Simulation summary

| compound | system | method | remark | activation barrier (from the adsorbed state) [eV] | transition-state energy (relative to the separated reactants) [eV] | overall barrier (largest rise from any state to a later one, desorption included) [eV] |
|---|---|---|---|---|---|---|
| SiO$_{2}$(101) surface (α-cristobalite) bearing 4.9 OH/nm² as single silanols | reaction O-SiMe3* + SiH2Cl2 → O-SiH2Cl* + SiMe3Cl (inhibitor's displacement; following O-H* + SiMe3(NMe2) → O-SiMe3* + HNMe2; the grafted Si is bonded to one O of the surface), 1.63 nm² cell | rev-vdW-DF2//r2SCAN+rVV10 | not checked against measurements | 2.14 | 1.74 | 2.14 |